First-principles data

We ran optB88-vdW//rev-vdW-DF2 on the decomposition of surface-bound CH$_2$CH(CH)O to surface-bound CHCH(CH)O and hydrogen adatom on Ir(100) (remark: not checked against measurements) and found that its reaction energy E$_{rxn}$, non-interacting separate adsorbates is 0.03 eV.